When neutral antisite Ti on the Al sublattice in Ti3Fe2Al in P4/mmm, #123 (supercell of 24 atoms) is calculated with DFT (PBEsol), the density of states within about 0.4 eV of the Fermi level is 0.787 states/eV per atom, the spin polarisation near the Fermi level is -0.76 %, the net spin moment of the cell is 0.576 μB and the largest spin moment on one atom is 0.183 μB.

We ran r2SCAN+D3(BJ) on a sheet of HfSSe in P21/m (1 layer) and found that its cleavage energy is 0.33 J/m².

When Cd substituting for W in W2C in P-31m (1 in 18) is calculated with hybrid DFT (HSE06), the density of states within about 0.4 eV of the Fermi level is 0.372 states/eV per atom.

When a neutral interstitial Kr atom in PbRu2O6 in P-31m, #162 (vs. pure elements, 27 atoms/cell) is calculated with SevenNet-0 (machine-learned potential), the defect formation energy is 4.88 eV.

We ran DFT (r2SCAN) on SrYBS4 in P21/m, #11 and found that its lattice constant a is 6.157 Å, its lattice constant b is 6.297 Å and its lattice constant c is 7.954 Å.

When B on the C site in Ge5Si2C in Cmm2, #35 (1 in every 4 substituted) is calculated with DFT (r2SCAN), the substitution energy is -1.28 eV.

We ran B1WC on a neutral H vacancy in CsB3H3 in Fm-3m, #225 (supercell of 28 atoms) and found that its calculated widest gap near the Fermi level is 2.553 eV, its calculated gap between filled and empty levels is 2.553 eV, its net spin moment of the cell is 1 μB and its largest spin moment on one atom is 0.364 μB.

When Pd3Se in Cmcm is calculated with DFT (PBEsol), the volume is 15.9 Å³ per atom.

When In substituting for Zn in Zn2SbNi3O8 in R-3m (1 in 4) is calculated with DFT (PBEsol) (remark: not the ground state), the substitution energy is 0.35 eV.

When Y23ScPd4Ni4 in Pm, #6 is calculated with r2SCAN+rVV10, the calculated gap between filled and empty levels is 0.000 eV.

When neutral antisite Si on the Ge sublattice (4-fold site) in GeSiC3 in Cm, #8 (vs. pure elements, 30 atoms/cell) is calculated with DFT (r2SCAN), the defect formation energy is -0.92 eV.

We ran SOGGA on Ni on the Fe site in FeAlGe in P42/mmc, #131 (1 in every 8 substituted) and found that its density of states within about 0.4 eV of the Fermi level is 0.627 states/eV per atom.

We ran EAM (force field) on Ta2Al in I4/mcm, #140 and found that its volume is 17.9 Å³ per atom.

When the (001) surface of CaCO3 in P-1 (6.2 Å film) is calculated with DFT (LDA) (remark: doubtful: it includes the strain energy of another functional's geometry), the surface energy is 0.58 J/m². Measurements on CaCO3 (R-3c) find a surface energy of 0.23 J/m² (experimental).

When Mo3MnGa2C2 in P3m1, #156 is calculated with DFT (PBEsol), the net moment is 0.21 μB per atom.

We ran DFT (LDA) on a neutral As vacancy (8-fold site) in CsZn4As3 in P4/mmm, #123 (vs. pure elements, 32 atoms/cell) (remark: doubtful: it includes the strain energy of another functional's geometry) and found that its defect formation energy is 2.06 eV.

We ran DFT (r2SCAN) on neutral antisite C on the Al sublattice in Hf2TaAlC3 in R3m, #160 (supercell of 28 atoms) and found that its mean outward shift of the defect site's first shell of neighbours is -0.311 Å and its largest shift of a host atom is 0.311 Å.

When the (101) surface of Sc5RhAg4 in P4/mmm (6.5 Å film) is calculated with hybrid DFT (HSE06) (remark: doubtful: it includes the strain energy of another functional's geometry), the surface energy is 1.35 J/m².

When a neutral Ga vacancy (site 3 of 3) in In3Ga3As2Sb4 in P3m1, #156 (supercell of 36 atoms) is calculated with DFT (PBEsol), the calculated gap between filled and empty levels is 0.000 eV.

When Na2HgF4 in C2/m, #12 is calculated with BEEF-vdW (remark: doubtful: it includes the strain energy of another functional's geometry), the energy of formation is -2.24 eV per atom.

When Rh3Pt in I4/mmm, #139 is calculated with DFT (r2SCAN), the density is 14.83 g/cm³, the mean distance to the nearest neighbour is 2.710 Å and the mean distance from Pt to its 12 nearest neighbours is 2.712 Å.

We ran DFT (r2SCAN) on Ca on the Mg site in MgIr2In in Fm-3m, #225 (1 in every 8 substituted) and found that its lattice constant a is 6.348 Å, its mean distance from the doped site to its 8 nearest neighbours is 2.824 Å and its change in volume per atom is 1.554 %.

We ran DFT (PBEsol) on Si substituting for As in a sheet of MnAsS4 (1 in 6) and found that its density of states within about 0.4 eV of the Fermi level is 0.248 states/eV per atom, its spin polarisation near the Fermi level is -54.75 %, its net spin moment of the cell is 13.01 μB and its largest spin moment on one atom is 2.326 μB.

When the (010) surface of LuSeO3Cl in Pnma (10.2 Å film) is calculated with DFT (PBEsol), the electron affinity is 3.24 eV.